1. Si, substitutional gold dopant neighboring the fluorine interstitial (Au(Si)–F(i)), charge -1, spin 1/2, about Cs symmetry, nucleus: Si with 4 Si at 2.34 to 2.37 Å, 5.93 Å from the atom with the most spin, mean of 2 alike: r²SCAN on HSE06 geometries (remark: sensitive to the k-mesh; the isotropic part lacks core polarization) isotropic HFCC of ²⁹Si -28.7 MHz, anisotropic ²⁹Si hyperfine constant b (A∥ = a + 2b) -3.12 MHz
2. Mg-Si co-doped h-BN-like GaN (25% Mg, 25% Si of cation sites), constrained to be planar, stress-free, one quasi-random Ga24Mg12Si12N48 cell: HSE06 on r²SCAN+rVV10 geometries (remark: this method missed its lab check) theoretical energy gap (counting any defect levels) 2.8 eV
3. hydroxylated (-111) surface of monoclinic HfO2 (2.3 μ1-OH and 2.3 bridging OH per nm²) with 4.6 HF per nm² adsorbed, 1.31 nm² cell: r²SCAN+rVV10 (remark: a rebuilt layer, which a real surface needn't reach; from a provisional projection) mean F-Hf ICOHP for added fluorine bonded to 1 Hf -4.53 eV, ICOBI bond index of the F–Hf bonds, averaged over added F with Hf coordination number 1 0.47
4. alpha-Al2O3 [R-3c], Si on Al's site next to interstitial H, charge +1, spin 1/2, about C1 symmetry, nucleus: Si with 6 O at 1.76 to 1.88 Å, part of the defect, 3.61 Å from the atom with the most spin: DD-PBE0 on HSE06 geometries (remark: this charge is never the stable one) ∫(ρ↑ − ρ↓) dV over the atom's Voronoi cell 0.003 electrons